Calculations on Sr₄PoS₃ [No. 221] with PET-MAD-S 1.6 (machine-learned potential) yield a S-wave velocity of the polycrystalline material of 2.642 km s⁻¹ and a Debye temperature from elastic constants of 278.3 K.
With r2SCAN, we obtain for ordered Ge₀.₅Sn₀.₅ [No. 51] a S-wave velocity of the polycrystalline material of 2.465 km s⁻¹ and a Debye temperature from elastic constants of 265.4 K.
Calculations on ScAlTa₂O₈ [No. 65] with PBEsol yield a S-wave velocity of the polycrystalline material of 3.910 km s⁻¹ and a Debye temperature from elastic constants of 582.2 K.
With PBEsol, we obtain for TlMgAlI₂Br₄ [No. 5] a S-wave velocity of the polycrystalline material of 1.224 km s⁻¹ and a Debye temperature from elastic constants of 127.4 K.
With PBEsol, we obtain for CuAg₂SbTe₄ [No. 65] a S-wave velocity of the polycrystalline material of 1.802 km s⁻¹ and a Debye temperature from elastic constants of 208.9 K.
With HSEsol, we obtain for AgBiW₂O₈ [No. 2] a S-wave velocity of the polycrystalline material of 2.254 km s⁻¹ and a Debye temperature from elastic constants of 316.5 K.
With MACE-MPA-0 (machine-learned potential), we obtain for La5YSc2O12 [P1] a S-wave velocity of the polycrystalline material of 2.952 km s⁻¹ and a Debye temperature from elastic constants of 388.6 K.
With HSE06, we obtain for Y4Ir2AgAuC2 [I4/mmm] a S-wave velocity of the polycrystalline material of 2.686 km s⁻¹ and a Debye temperature from elastic constants of 332.2 K.